K3NbO9Ta2 [P4/mmm], +6.75% shear strain between [100] and [001] / SevenNet-l3i5 (machine-learned potential) / lowest ω_opt(Γ) (< 0 if imaginary) -176.2 cm-1
GeHf2O8Sn [Cmmm], +1% biaxial strain in the (001) plane, other dimensions held / DFT (PBEsol) / lowest ω_opt(Γ) (< 0 if imaginary) 87.39 cm-1 / average electronic part of the relative permittivity 4.650 / polarization-averaged long-wavelength refractive index 2.156
Li3Pb [Fm-3m] / DFT (PBE) / lowest ω_opt(Γ) (< 0 if imaginary) 193.6 cm-1
AuInO2 [P6_3/mmc] / DFT (PBEsol) / lowest ω_opt(Γ) (< 0 if imaginary) 35.71 cm-1
zinc blende BeS [F-43m], -2% uniaxial strain along [001] / DFT (PBE) / lowest ω_opt(Γ) (< 0 if imaginary) 562.0 cm-1 / average electronic part of the relative permittivity 5.279 / polarization-averaged long-wavelength refractive index 2.297 / signed birefringence (nε − nω) -0.018
HfS4Sn [P2_1/c] / PET-OMat-S (machine-learned potential) / lowest ω_opt(Γ) (< 0 if imaginary) 39.07 cm-1
half-Heusler MnNiSb / DFT (PBEsol) / lowest ω_opt(Γ) (< 0 if imaginary) 185.2 cm-1
N6W5 [P6_3/mcm] / MACE-MPA-0 (machine-learned potential) / lowest ω_opt(Γ) (< 0 if imaginary) -57.12 cm-1